First-principles data

We ran LAK on r²SCAN geometries on an O atom (bonded to 4 Zn; 2.69 Å from the defect) at interstitial H (charge -1; as H on metal; nearest metals Zn at 1.7 Å, Ga at 1.8 Å, Zn at 2.6 Å, Ga at 2.7 Å and Zn at 2.7 Å) in amorphous Ga-Zn-O with Ga:Zn = 1:1 (remark: such values missed their lab check; a learned potential made the glass; usually not the lowest form at this charge) and found that its oxygen-17 quadrupolar coupling C_Q is -3.05 MHz.
We ran LAK on r²SCAN geometries on an O atom (bonded to 1 In, 1 Ga and 1 Zn at 1.83 to 2.13 Å) in a-InGaZnO (In:Ga:Zn = 3:2:1) (melt-quench model no. 3, without defects) (remark: such values missed their lab check; a learned potential made the glass) and found that its oxygen-17 quadrupolar coupling C_Q is 4.77 MHz.
We ran r²SCAN with semicore states on an O atom (bonded to 3 In and 1 Ga at 2.11 to 2.32 Å) in amorphous In-Ga oxide (In:Ga = 2:1) (defect-free, quenched sample 7) (remark: such values missed their lab check; a learned potential made the glass) and found that its oxygen-17 quadrupolar coupling C_Q is -2.50 MHz.
When an O atom (bonded to 3 In; 3.88 Å from the defect) at an O vacancy holding one H (charge -1; as H on metal; the missing O was bonded to 4 In; nearest metals In at 1.7 Å, In at 1.9 Å, In at 2.6 Å, In at 2.6 Å and In at 4.0 Å) in a-InGaZnO (In:Ga:Zn = 10:1:1) is calculated with HSE06 on r²SCAN geometries (remark: such values missed their lab check; a learned potential made the glass; it may ionize in a larger cell; metals trap two of the electrons, and in HSE06 such forms are almost never as stable as charge +1), the oxygen-17 quadrupolar coupling C_Q is 3.89 MHz.
We ran HSE06 on r²SCAN geometries on an O atom (bonded to 4 Zn; 3.15 Å from the defect) at interstitial H (charge +1; as a hydroxyl; nearest metals Ga at 2.3 Å, Zn at 2.6 Å, Zn at 2.6 Å, Ga at 3.1 Å and Zn at 3.1 Å) in amorphous Ga-Zn-O with Ga:Zn = 2:1 (remark: such values missed their lab check; a learned potential made the glass; the sign means little, as η is near 1) and found that its oxygen-17 quadrupolar coupling C_Q is 1.94 MHz.
We ran LAK on r²SCAN geometries on an O atom (bonded to 3 In at 2.06 to 2.12 Å) (the higher in coupling of 2 such) in In2O3 in the amorphous phase (melt-quench model no. 6, without defects) (remark: such values missed their lab check; a learned potential made the glass) and found that its oxygen-17 quadrupolar coupling C_Q is 5.42 MHz.
When an O atom (bonded to 1 In and 2 Ga; 2.99 Å from the defect) at an O vacancy (charge 0; the missing O was bonded to 3 Ga and 1 Zn; nearest metals Ga at 1.4 Å, Ga at 1.8 Å, Ga at 2.4 Å, Zn at 2.5 Å and Ga at 3.7 Å) in amorphous In-Ga-Zn oxide (In:Ga:Zn = 1:4:1) is calculated with LAK on r²SCAN geometries (remark: such values missed their lab check; a learned potential made the glass), the oxygen-17 quadrupolar coupling C_Q is 5.02 MHz.
When an O atom (bonded to 2 Ga and 1 Zn; 3.08 Å from the defect) at an O vacancy (charge +2; the missing O was bonded to 4 Zn; nearest metals Zn at 2.4 Å, Zn at 2.8 Å, Zn at 3.0 Å, Zn at 3.1 Å and Ga at 3.6 Å) in a-InGaZnO (In:Ga:Zn = 1:3:6) is calculated with DFT (r2SCAN) (remark: such values missed their lab check; a learned potential made the glass; includes a lasting rearrangement of the glass), the oxygen-17 quadrupolar coupling C_Q is 5.57 MHz and the asymmetry η_Q of the quadrupole coupling tensor is 0.24.
When an O atom (bonded to 2 Ga; 3.37 Å from the defect) at an O vacancy (charge 0; the missing O was bonded to 3 Ga; nearest metals Ga at 1.5 Å, Ga at 1.5 Å, Ga at 2.4 Å, Ga at 3.0 Å and Ga at 3.0 Å) in amorphous In-Ga-O with In:Ga = 1:2 is calculated with DFT (r2SCAN) (remark: such values missed their lab check; a learned potential made the glass), the oxygen-17 quadrupolar coupling C_Q is -6.72 MHz and the asymmetry η_Q of the quadrupole coupling tensor is 0.48.
When an O atom (bonded to 1 In, 2 Ga and 1 Zn; 3.82 Å from the defect) at interstitial H (charge -1; as a hydroxyl; nearest metals Ga at 2.3 Å, Ga at 2.3 Å, Zn at 2.8 Å, Zn at 3.0 Å and In at 3.0 Å) in a-InGaZnO (In:Ga:Zn = 1:2:1) is calculated with DFT (r2SCAN) (remark: such values missed their lab check; a learned potential made the glass; metals trap two of the electrons, and in HSE06 such forms are almost never as stable as charge +1; includes a lasting rearrangement of the glass), the oxygen-17 quadrupolar coupling C_Q is -3.67 MHz and the asymmetry η_Q of the quadrupole coupling tensor is 0.84.
When an O atom (bonded to 2 Ga and 2 Zn; 3.77 Å from the defect) at an O vacancy (charge +2; the missing O was bonded to 1 Ga and 3 Zn; nearest metals Zn at 2.1 Å, Ga at 2.3 Å, Zn at 2.5 Å, Zn at 2.7 Å and Zn at 2.9 Å) in amorphous Ga-Zn-O with Ga:Zn = 1:2 is calculated with HSE06 on r²SCAN geometries (remark: such values missed their lab check; a learned potential made the glass; includes a lasting rearrangement of the glass), the oxygen-17 quadrupolar coupling C_Q is 2.83 MHz.
When an O atom (bonded to 4 Zn at 1.89 to 2.02 Å) in amorphous In-Zn-O with In:Zn = 1:3 (melt-quench model no. 6, without defects) is calculated with LAK on r²SCAN geometries (remark: such values missed their lab check; a learned potential made the glass), the oxygen-17 quadrupolar coupling C_Q is -2.46 MHz.
We ran LAK on r²SCAN geometries on an O atom (neighbours Zn at 1.94 Å (which has 3 O), Zn at 2.03 Å (4 O), In at 2.19 Å (6 O), In at 2.28 Å (6 O); 2.77 Å from the defect) at an O vacancy holding one H (charge -1; as H on metal; the missing O was bonded to 4 Zn; nearest metals Zn at 1.8 Å, Zn at 1.8 Å, Zn at 2.0 Å, Zn at 2.1 Å and Zn at 2.9 Å) in amorphous In-Zn-O with In:Zn = 1:2 (remark: such values missed their lab check; a learned potential made the glass; it may ionize in a larger cell; metals trap two of the electrons, and in HSE06 such forms are almost never as stable as charge +1) and found that its oxygen-17 quadrupolar coupling C_Q is 2.38 MHz and its asymmetry η_Q of the quadrupole coupling tensor is 0.56.
We ran LAK on r²SCAN geometries on an O atom (bonded to 3 Ga at 1.90 to 2.00 Å) in amorphous In-Ga-O with In:Ga = 1:5 (melt-quench model no. 4, without defects) (remark: such values missed their lab check; a learned potential made the glass) and found that its oxygen-17 quadrupolar coupling C_Q is 3.36 MHz.
We ran DFT (r2SCAN) on an O atom (bonded to 2 In and 1 Ga; to 2 In, 1 Ga and 1 Zn without the defect; 2.29 Å from the defect) at an O vacancy (charge +2; the missing O was bonded to 1 In and 2 Ga; nearest metals Ga at 2.1 Å, Ga at 2.2 Å, In at 2.8 Å, In at 3.4 Å and In at 3.5 Å) in amorphous In-Ga-Zn oxide (In:Ga:Zn = 3:1:1) (remark: such values missed their lab check; a learned potential made the glass) and found that its oxygen-17 quadrupolar coupling C_Q is 4.84 MHz and its asymmetry η_Q of the quadrupole coupling tensor is 0.71.
When an O atom (bonded to 4 In; 3.46 Å from the defect) at an O vacancy holding two H (charge +2; as one H on metal and a hydroxyl; the missing O was bonded to 2 In and 1 Zn; nearest metals Zn at 1.8 Å, In at 2.2 Å, In at 2.5 Å, In at 3.4 Å and In at 3.4 Å) in amorphous In-Zn-O with In:Zn = 5:1 is calculated with LAK on r²SCAN geometries (remark: such values missed their lab check; a learned potential made the glass), the oxygen-17 quadrupolar coupling C_Q is -1.54 MHz.